Simulation summary

compound  symmetry  case  method  remark  calculated band gap [eV]
Ba2FeBiO6 (110) surface  Fm-3m  slab thickness = 8.7 Å  HSE06  not the ground state  1.80
Sb7PS12  Pm  -  HSEsol  -  1.20